DFT results

[RPBE] aluminum at the (20-21)[1-210] symmetric tilt grain boundary in hcp ruthenium, 0.72 nm² per solute atom (remark: the same calculation in r2SCAN missed its lab check): segregation energy at the most stable site, relative to a substitutional site in bulk Ru (negative = favorable segregation) = -0.57 eV